Compound & Symmetry & System & Theory & Surface energy [J/m2] \\
\hline
CdZnTe$_2$(110) slab & I$\bar{4}$2d & d$_{slab}$ = 8.9 Å & bond-order (force field) & 0.65 \\